β-Si3N4 in P63/m, P on Si's site next to a vacancy of N, charge -3, spin 1/2, on the N site with 3 Si at a mean 1.74 Å, about Cs symmetry, nucleus: N with 2 Si at 1.62 to 1.63 Å, 2.75 Å from the atom with the most spin / HSE06 (remark: its atoms moved far from the named sites) / isotropic part of the nitrogen-14 hyperfine tensor: 46.9 MHz / ¹⁴N anisotropic hyperfine constant b (A∥ = a + 2b): 5.55 MHz / quadrupolar coupling constant CQ for nitrogen-14: -1.27 MHz / asymmetry of the EFG tensor: 0.68 / Voronoi spin population of the atom: 0.126 electrons / s-orbital spin population in the atom's PAW sphere: 0.017 electrons
wurtzite AlN in P63mc, C on N's site next to a vacancy of Al, charge -1, spin 1/2, about Cs symmetry, nucleus: N with 4 Al at 1.88 to 1.90 Å, 2.91 Å from the atom with the most spin, mean of 2 alike / HSE06 (remark: this charge is never the stable one) / isotropic part of the nitrogen-14 hyperfine tensor: 3.42 MHz / ¹⁴N anisotropic hyperfine constant b (A∥ = a + 2b): 2.12 MHz / quadrupolar coupling constant CQ for nitrogen-14: -0.05 MHz / Voronoi spin population of the atom: 0.035 electrons / s-orbital spin population in the atom's PAW sphere: 0.002 electrons / p-orbital spin population in the atom's PAW sphere: 0.026 electrons
h-boron nitride in #194, B vacancy, at the measured lattice, charge -2, spin 1/2, about Cs symmetry, nucleus: N with 3 B at 1.43 to 1.61 Å, part of the defect, 2.97 Å from the atom with the most spin / PBEsol on HSE06 geometries / isotropic part of the nitrogen-14 hyperfine tensor: -0.55 MHz / ¹⁴N anisotropic hyperfine constant b (A∥ = a + 2b): -0.14 MHz / quadrupolar coupling constant CQ for nitrogen-14: -2.68 MHz / Voronoi spin population of the atom: 0.001 electrons
wurtzite gallium(III) nitride in #186, O dopant on a N site adjacent to the Ga vacancy, charge -1, spin 1/2, about C1 symmetry, nucleus: N with 4 Ga at 1.94 to 1.96 Å, 2.97 Å from the atom with the most spin / DD-PBE0 on HSE06 geometries / isotropic part of the nitrogen-14 hyperfine tensor: 4.08 MHz / ¹⁴N anisotropic hyperfine constant b (A∥ = a + 2b): 2.05 MHz / quadrupolar coupling constant CQ for nitrogen-14: -0.07 MHz / Voronoi spin population of the atom: 0.036 electrons
Si2N2O in Cmc21, Ge on Si's site, charge -1, spin 1/2, about C1 symmetry, nucleus: N with 2 Si at 1.70 Å and 1 Ge at 1.93 Å, 1.93 Å from the atom with the most spin / DD-PBE0 on HSE06 geometries (remark: this charge is never the stable one) / isotropic part of the nitrogen-14 hyperfine tensor: 11.6 MHz / ¹⁴N anisotropic hyperfine constant b (A∥ = a + 2b): 0.95 MHz / quadrupolar coupling constant CQ for nitrogen-14: -2.48 MHz / Voronoi spin population of the atom: 0.020 electrons